DFT results

LiFe3O4 in P-1 was studied in r2SCAN+U, where its mean electron effective mass equals 7.20 m_e.
AsMoO₆Sr in P312 was studied in r2SCAN+U, where its mean electron effective mass equals 6.10 m_e.
Within r²SCAN, Ce₂PdS₄ in Fdd2 is found to have a mean electron effective mass of 22.00 m_e.
Within r2SCAN+rVV10, Cl₆InMgRb in P312 is found to have a mean electron effective mass of 0.88 m_e.
NpSe2Br2 in C2/m was studied in r2SCAN+rVV10, where its mean electron effective mass equals 5.20 m_e.
CaRa₂Te₃ in P3̄m1 was studied in r2SCAN+rVV10, where its mean electron effective mass equals 0.39 m_e.
Within r2SCAN+U, Co₅Mg₄O₁₈Te₃ in C2/c is found to have a mean electron effective mass of 0.42 m_e.
Ge₂O₇SnZr in C2 was studied in r²SCAN, where its mean electron effective mass equals 1.90 m_e.
C3H5NS2 in P-1 was studied in r2SCAN+rVV10, where its mean electron effective mass equals 3.10 m_e.
BaS₅U₂ in P2₁/c was studied in r²SCAN, where its mean electron effective mass equals 12.00 m_e.
Within r2SCAN+rVV10, C₁₁H₁₀Cl₂N₂O₄ in P1̄ is found to have a mean electron effective mass of 5.50 m_e.
Within r2SCAN+rVV10, KS₂Sm in R3̄m is found to have a mean electron effective mass of 0.55 m_e.
Within r²SCAN, AlAsHNa in P6₃mc is found to have a mean electron effective mass of 0.35 m_e.
Within r2SCAN+rVV10, C3H12Li2N6O7S in C2/c is found to have a mean electron effective mass of 1.90 m_e.
Within r2SCAN+rVV10, nickel phosphorus trisulfide (NiPS₃) in C2/m is found to have a mean electron effective mass of 3.50 m_e.
strontium orthoborate (Sr₃(BO₃)₂) in C2/m was studied in r²SCAN, where its mean electron effective mass equals 0.60 m_e.